With DFT (r2SCAN), we obtain for BaMgCdTe3 (Cmcm) a net moment of 0.0 μB per atom. With DFT (r2SCAN), we obtain for Pr₂NiSn₆ (Cmmm, no. 65) (remark: 4f moments left out) a net moment of 0.0 μB per atom. Calculations on BaAlGe (P-6m2, no. 187) with DFT (r2SCAN) yield a net moment of 0.0 μB per atom. Calculations on Pd3AgAu5 (P31m) with DFT (r2SCAN) yield a net moment of 0.0 μB per atom. Calculations on AgTaO₃ (C2/m, no. 12) with hybrid DFT (HSE06) yield a net moment of 0.0 μB per atom. With DFT (r2SCAN), we obtain for Ta₃PtGa₂C (Fd-3m, no. 227) a net moment of 0.0 μB per atom. With hybrid DFT (HSE06), we obtain for La6Sc4Ga3Al2BO24 (I-4) a net moment of 0.0 μB per atom. Calculations on CsPt₄Ge₃ (Cmcm, no. 63) with DFT (r2SCAN) yield a net moment of 0.0 μB per atom. Calculations on Zr₇Rh₃B₁₆ (R-3m, no. 166) with DFT (r2SCAN) yield a net moment of 0.0 μB per atom. Calculations on CuZnAl₂Si₃BN₈ (P-4, no. 81) with hybrid DFT (HSE06) yield a net moment of 0.0 μB per atom. With DFT (r2SCAN), we obtain for CdZnBe₂Te₄ (I-4, no. 82) a net moment of 0.0 μB per atom. With DFT (r2SCAN), we obtain for LaRuAl (Pnma, no. 62) a net moment of 0.0 μB per atom.